DFT results

- chalcopyrite AgGaSe2 (I-42d), (110) surface, 8.6 Å film: PBEsol+D3(BJ) valence band maximum below the vacuum level 5.71 eV
- strontium phosphide Sr3P4 (Fdd2), (010) surface plane, 12.9 Å slab: PBE valence band maximum below the vacuum level 3.25 eV
- diamond cubic Si (Fd-3m), (001) surface, 6.8 Å film, hydrogen-capped: HSE06 valence band maximum below the vacuum level 5.77 eV
- Ga6Te3SeS2, sheet: PBE+D3(BJ) (remark: doubtful) valence band maximum below the vacuum level 5.53 eV
- BiSbSeTe2 (R3m), sheet, 3 layers: r2SCAN+rVV10 (remark: doubtful) valence band maximum below the vacuum level 5.05 eV
- (100) LiNOSi surface (Pca21), 10.4 Å slab: WC valence band maximum below the vacuum level 6.05 eV
- Ge3Sn (P3m1), (11-20) surface, 8.3 Å film, hydrogen-capped: PBEsol valence band maximum below the vacuum level 4.62 eV
- Au2GeK2Se4, (010) thin film, film thickness ~10 Å, plane indexed on the ordered lattice, Te replacing the outermost Se atoms: HSE06@PBE valence band maximum below the vacuum level 5.57 eV